Calculated properties

Compound, Space group, Theory, Remark, ΔH_mix relative to CsAlC2O6 (R-3) and CsAlC2S6 (R-3) [meV per atom]
CsAlC2S3O3, P1, LDA, doubtful: it includes the strain energy of another functional's geometry, 63.24